DFT results

Task: estimate the PET-OMat-S (machine-learned potential) result for LaNi2Si3 in P6/mmm.
Answer: elastic constant C44 60.56 GPa

Q: What does PET-OMat-S (machine-learned potential) give for MnFe2Pt9 in P4/mmm?
A: The shear modulus (Hill average) is 78.55 GPa, the Young's modulus (Hill average) is 208.2 GPa, the elastic constant C11 is 268.2 GPa, the elastic constant C12 is 164.0 GPa, the elastic constant C13 is 163.1 GPa and the elastic constant C33 is 267.6 GPa.

Task: estimate the r²SCAN result for WMoS3Se in P3m1 (remark: doubtful: it includes the strain energy of another functional's geometry).
Answer: formation energy -0.9 eV per atom

Q: What does PW91 give for pyrite-type gold diantimonide?
A: The density of states within about 0.4 eV of the Fermi level is 0.426 states/eV per atom.